Calculated properties

A sheet of Cu2Sb2Se5 (+2% biaxial strain in its plane) was studied in DFT (PBE), where its DOS near EF (about ±0.2 eV) equals 0.690 states/eV per atom, its total energy per atom referenced to zero strain equals 4.826 meV per atom and its mean normal membrane stress (tension positive) equals 2.749 N/m. Within HSE06@PBE, monoclinic Ga3AsP2O12 (No. 5) is found to have a theoretical min. direct gap of 5.920 eV. monoclinic HfTi3O8 (No. 12) was studied in DFT (PBEsol) (remark: doubtful), where its electron effective mass m* equals 0.95 m_e. Within r2SCAN meta-GGA, orthorhombic ZrNb2TaSi8 (No. 21) (+1.2% biaxial strain in the (001) plane) is found to have a V/N of 15.3 Å³/atom.